Calculated properties

platinum dialuminide (PtAl2) [Fm-3m, cubic], Br bound to the Al vacancy, Br next to 4 Pt and 6 Al, including the vacancy's formation, Br taken from HBr with release of H2, removed Al referred to the pure element | PBEsol on rescaled r2SCAN geometries (remark: not checked against measurements) | solution energy without ZPE correction 2.69 eV | dissolution energy with r2SCAN zero-point correction 2.68 eV
dipalladium silicide (Pd2Si) [P-62m, hexagonal], Zr atom occupying a Pd lattice site (Zr_Pd), the lowest of the inequivalent sites | PBEsol on r2SCAN geometries (remark: not checked against measurements; the whole cell distorts, so it may depend on the cell's size) | heat of solution of zirconium (references: bulk Zr and bulk Pd) -0.26 eV
Ti_i in amorphous HfAl2O5, charge +3, Fermi level at mid-gap, mean over cells' lowest sites | r2SCAN+rVV10 on r2SCAN geometries (remark: not checked against measurements; a learned potential made the glass; the glass settled further in some cells) | formation energy in the Ti-rich limit (bulk Ti reference) -2.96 eV | solution energy relative to a free Ti atom -7.84 eV
molybdenum monophosphide (MoP) [P-6m2, hexagonal], W atom occupying a Mo lattice site (W_Mo) | RPBE on r2SCAN geometries (remark: not checked against measurements) | heat of solution of tungsten (references: bulk W and bulk Mo) 0.51 eV
intermetallic Ni2Al3 [P-3m1, trigonal], Ga atom occupying a Ni lattice site (Ga_Ni) | RPBE on r2SCAN geometries (remark: not checked against measurements) | heat of solution of gallium (references: bulk Ga and bulk Ni) 1.57 eV
molybdenum hemicarbide (Mo2C) [Pbcn, orthorhombic], Bi atom occupying a Mo lattice site (Bi_Mo) | PBEsol on r2SCAN geometries (remark: not checked against measurements) | heat of solution of bismuth (references: bulk Bi and bulk Mo) 5.27 eV
Hf2Si2O5N2 (amorphous), one H2O molecule, at one cell's lowest site, centred 2.15 Å from the nearest atom of the undisturbed glass, closest contact H to O 1.29 Å | rev-vdW-DF2 on r2SCAN+rVV10 geometries (remark: not checked against measurements; a learned potential made the glass; for the intact gas, which may also react with the glass) | solution energy (relative to the free gas, negative if bound) -0.68 eV
Ti2AlN [P63/mmc], In on N's site | RPBE on r2SCAN geometries (remark: not checked against measurements) | solution energy of In relative to bulk In and N2 9.83 eV
TiSi [Pnma], interstitial I, most stable site, I taken from I2 gas | RPBE on rescaled r2SCAN geometries (remark: not checked against measurements; the lowest interstitial has a host atom off its site, which may take a high barrier to reach; in the undisturbed crystal it would dissolve less, bind to vacancies much more strongly and perhaps move faster; the small cell strains the interstitial, raising its energy) | solution energy without ZPE correction 8.03 eV | dissolution energy with r2SCAN zero-point correction 8.05 eV
K_i in amorphous TaC, relaxed from the largest voids, mean over sites | RPBE on r2SCAN geometries (remark: not checked against measurements; a learned potential made the glass; an estimate, as the glass settled further at some sites; the glass settled further at some sites) | formation energy in the K-rich limit (bulk K reference) 2.63 eV
zirconium disilicide (ZrSi2) [Cmcm, orthorhombic], La atom occupying a Zr lattice site (La_Zr) | RPBE on r2SCAN geometries (remark: not checked against measurements) | heat of solution of lanthanum (references: bulk La and bulk Zr) 1.69 eV
trinickel silicide (Ni3Si) [Pm-3m, cubic], Cu atom occupying a Si lattice site (Cu_Si), rich limits set by the pure elements or spontaneous vacancies, ignoring other compounds | RPBE on r2SCAN geometries (remark: not checked against measurements) | defect formation energy of dissolved Cu, Ni-rich chemical potentials, bulk Cu reference 0.42 eV | defect formation energy of dissolved Cu, Si-rich chemical potentials, bulk Cu reference 2.12 eV
vanadium aluminium carbide (V2AlC) [P6_3/mmc, hexagonal], W interstitial defect (W_i) | RPBE on r2SCAN geometries (remark: not checked against measurements; it pushes an atom of Al off its site) | W defect formation energy (reference: elemental bulk W) 4.51 eV
tungsten mononitride (WN) [Pm-3m, cubic], La interstitial defect (La_i) | optB86b-vdW on r2SCAN geometries (remark: not checked against measurements; a lower resting form isn't counted) | La defect formation energy (reference: elemental bulk La) 3.19 eV
HfB2 [P6/mmm], V on Hf's site | PBEsol on r2SCAN geometries (remark: not checked against measurements; may not be converged with the cell's size) | heat of solution of vanadium (references: bulk V and bulk Hf) 1.72 eV
intermetallic Mo3Al [Pm-3n, cubic], Cd atom occupying an Al lattice site (Cd_Al) | PBEsol on r2SCAN geometries (remark: not checked against measurements) | heat of solution of cadmium (references: bulk Cd and bulk Al) 2.19 eV